First-principles data

compound & symmetry & case & functional & remark & result \\
\hline
Nb2ZrTiN4 & P4mm & on the lattice of Hf2ZrTiN4 & DFT-r2SCAN & - & average nearest-neighbor distance 2.190 Å; Nb-site bond length averaged over the 6 nearest neighbours 2.253 Å \\
GaAlN2 & R3m & +1.6% biaxial strain in the (0001) plane, other dimensions held & DFT-PBEsol & - & average nearest-neighbor distance 1.923 Å; shortest Al–X distance (X in the first shell) 1.900 Å; longest Al–neighbour distance in the first coordination sphere 1.933 Å \\
zincblende boron phosphide & - & +1.12% shear strain between [110] and [001] & DFT-PBEsol & - & average nearest-neighbor distance 1.951 Å; shortest B–X distance (X in the first shell) 1.951 Å; longest B–neighbour distance in the first coordination sphere 1.964 Å \\
InN$_{3}$Sc$_{2}$ & I$\bar{4}$m2 & on the lattice of InGa2N3 & DFT-PBEsol & - & average nearest-neighbor distance 2.006 Å; Sc-site bond length averaged over the 4 nearest neighbours 1.997 Å \\
C$_{3}$NbTaV & I4mm & on the lattice of TiTaNbC3 & DFT-PBEsol & - & average nearest-neighbor distance 2.141 Å; V-site bond length averaged over the 6 nearest neighbours 2.189 Å \\
zincblende indium phosphide & F$\bar{4}$3m & +2% biaxial strain in the (110) plane, other dimensions held & DFT-PBEsol & - & average nearest-neighbor distance 2.574 Å; shortest P–X distance (X in the first shell) 2.574 Å; longest P–neighbour distance in the first coordination sphere 2.587 Å \\
KBr & Fm-3m & on the lattice of KCl & DFT-PBEsol & - & average nearest-neighbor distance 3.112 Å; Br-site bond length averaged over the 6 nearest neighbours 3.112 Å \\
rock-salt LaSe & Fm-3m & +1.5% biaxial strain in the (001) plane, other dimensions held & DFT-PBEsol & - & average nearest-neighbor distance 3.010 Å; shortest Se–X distance (X in the first shell) 3.010 Å; longest Se–neighbour distance in the first coordination sphere 3.055 Å \\
cubic gallium antimonide & - & +3% uniaxial strain along [001], other dimensions held & DFT-PBEsol & - & average nearest-neighbor distance 2.672 Å; shortest Ga–X distance (X in the first shell) 2.672 Å; longest Ga–neighbour distance in the first coordination sphere 2.672 Å \\
lutetium & P6$_{3}$/mmc & +3% biaxial strain in the (0001) plane, other dimensions held & DFT-PBEsol & - & average nearest-neighbor distance 3.371 Å; shortest Lu–X distance (X in the first shell) 3.371 Å; longest Lu–neighbour distance in the first coordination sphere 3.549 Å \\
Sm-type lithium & - & +1.12% shear strain between [11-20] and [0001] & DFT-r2SCAN & doubtful & average nearest-neighbor distance 3.084 Å; shortest Li–X distance (X in the first shell) 3.084 Å; longest Li–neighbour distance in the first coordination sphere 3.123 Å \\
wurtzite zinc sulfide & - & +1% uniaxial strain along [0001], other dimensions held & DFT-PBEsol & - & average nearest-neighbor distance 2.323 Å; shortest Zn–X distance (X in the first shell) 2.323 Å; longest Zn–neighbour distance in the first coordination sphere 2.333 Å \\
α-yttrium dicarbide & - & -3% uniaxial strain along [001], other dimensions held & DFT-PBEsol & - & average nearest-neighbor distance 1.639 Å; shortest C–X distance (X in the first shell) 1.290 Å; longest C–neighbour distance in the first coordination sphere 1.290 Å \\
magnesium oxide & Fm$\bar{3}$m & +2.25% shear strain between [001] and [110] & DFT-PBEsol & - & average nearest-neighbor distance 2.108 Å; shortest O–X distance (X in the first shell) 2.108 Å; longest O–neighbour distance in the first coordination sphere 2.108 Å \\
S$_{4}$SnTi & I$\bar{4}$ & on the lattice of ZrSnS4 & DFT-PBEsol & - & average nearest-neighbor distance 2.296 Å; Ti-site bond length averaged over the 4 nearest neighbours 2.271 Å \\
AlAs$_{3}$In$_{2}$ & P3m1 & on the lattice of In2AlSb3 & DFT-PBEsol & - & average nearest-neighbor distance 2.723 Å; As-site bond length averaged over the 4 nearest neighbours 2.772 Å \\